free-standing (01-11) film of 6 cation layers cut from hexagonal (P-3m1) La2O3, indexed on a 3.9 × 3.9 × 6.1 Å cell, 2×1 cell, with 1 × (O replaced by 2 F) on each face per 55 Å² cell by LDA on r2SCAN+rVV10 geometries (remark: not checked against measurements) → surface energy (mean of both faces, relative to the crystal and free HF and H2O at 0 K) -0.07 J/m^2, energy relative to the bulk hexagonal (P-3m1) phase and free HF and H2O at 0 K -21.3 meV per cation, ΔE per O → 2 F exchange vs. the bare slab (HF in, H₂O out, negative if favorable) -3.176 eV, abs. face-to-face vacuum-level offset 0.00 eV
substrate-free Hf₀.₅Zr₀.₅O₂ film 5 cation layers thick, cut parallel to the (001) plane of the tetragonal P42/nmc crystal, indexed on a 3.6 × 3.6 × 5.2 Å cell, Hf and Zr in alternate planes, bare by r2SCAN on r2SCAN+rVV10 geometries (remark: not checked against measurements) → surface energy (mean of both faces) 1.42 J/m^2, relative energy with the bulk monoclinic (P21/c) phase set to zero 567.9 meV per cation, energy of the parent bulk crystal relative to the bulk monoclinic (P21/c) phase 113.7 meV per cation, abs. face-to-face vacuum-level offset 0.01 eV
Al₅W in P6₃22, (10-12) surface, outer planes as cut: Al2/AlW/Al2/Al2 at depths of 0.0/0.5/1.0/1.5 Å by RPBE//rev-vdW-DF2 (remark: not checked against measurements) → surface energy (at mid-range chemical potentials) 1.84 J/m^2
vacuum-separated ZrO₂ (101) slab containing 6 cation planes and constructed from the non-centrosymmetric orthorhombic structure (space group Pca2_1), polar axis c, with 1 × (F⁻ added on the positive face and O replaced by F on the negative face) per 37 Å² cell by one-shot HSE06 on r2SCAN+rVV10 orbitals and geometries (remark: not checked against measurements) → surface energy (mean of both faces, relative to the crystal and free HF and H2O at 0 K) 0.93 J/m^2, relative energy (references: monoclinic P21/c bulk, free HF and free H₂O, 0 K) 419.7 meV per cation, energy of the parent bulk crystal relative to the bulk monoclinic (P21/c) phase 62.4 meV per cation, ΔE per added surface charge pair vs. the bare slab (HF consumed, H₂O released, ΔE < 0 is favorable) -3.541 eV, shift in bulk-based ionization potential from the bare-slab value (averaged over both surfaces) 0.76 eV
substrate-free HfO₂ film 6 cation layers thick, cut parallel to the (110) plane of the tetragonal P42/nmc crystal, indexed on a 3.6 × 3.6 × 5.2 Å cell, at +3% biaxial strain, bare, held to its symmetry by one-shot HSE06 on r2SCAN+rVV10 orbitals and geometries (remark: not checked against measurements; keeps its phase only while its symmetry is held) → surface energy (mean of both faces, relative to the equally strained crystal) 2.08 J/m^2, total energy referenced to the zero-strain bulk monoclinic phase (space group P21/c) 819.8 meV per cation
MoSi2, (5 4 -3) surface, C11b structure, unreconstructed, vicinal to (110) by RPBE on rescaled PBEsol geometries (remark: not checked against measurements) → surface energy 2.14 J/m^2
3-cation-layer rutile (P42/mnm) GeO₂(101) slab in vacuum, bare by HSE06 on r2SCAN+rVV10 geometries (remark: not checked against measurements; it may have no barrier to the lower form; only metastable) → surface energy (mean of both faces) 1.58 J/m^2, energy above the bulk P42/mnm rutile phase 762.9 meV per cation, abs. face-to-face vacuum-level offset 0.00 eV
Si₂Zr in Cmcm, (131) surface, outer planes as cut: Zr/Si/Si/Zr at depths of 0.0/0.1/1.9/2.0 Å, axes: 3.7 × 14.8 × 3.7 Å by r2SCAN+rVV10//rev-vdW-DF2 (remark: not checked against measurements) → surface energy (at mid-range chemical potentials) 2.47 J/m^2
Ni₂Si in Pnma, (101) surface, outer planes as cut: Si/Ni/Ni/Ni at depths of 0.0/0.3/0.6/0.7 Å, axes: 5.0 × 3.7 × 7.0 Å by rev-vdW-DF2 (remark: not checked against measurements) → surface energy 2.07 J/m^2
Mo in Im-3m, (901) surface, unreconstructed, vicinal to (100) by RPBE on rescaled PBEsol geometries (remark: not checked against measurements) → surface energy 3.02 J/m^2 [measured: Mo (bcc, Im-3m): mean surface energy 2.2 J/m²]
a free-standing (100) film of 2 cation layers cut from body-centred tetragonal (P42/mnm) GaN, indexed on a 5.5 × 5.5 × 3.2 Å cell, bare by r2SCAN on r2SCAN+rVV10 geometries (remark: not checked against measurements) → surface energy (mean of both faces) 1.16 J/m^2, ΔE vs. bulk WZ (P63mc) 744.7 meV per cation, energy of the crystal that it was cut from relative to the bulk wurtzite (P63mc) phase 112.8 meV per cation, abs. face-to-face vacuum-level offset 0.00 eV
Mo5Si3 in I4/mcm, (101) surface, outer planes as cut: Si/Mo/MoSi/Mo at depths of 0.0/0.3/0.4/0.5 Å, axes: 9.7 × 9.7 × 4.9 Å by RPBE//rev-vdW-DF2 (remark: not checked against measurements) → surface energy (at mid-range chemical potentials) 2.15 J/m^2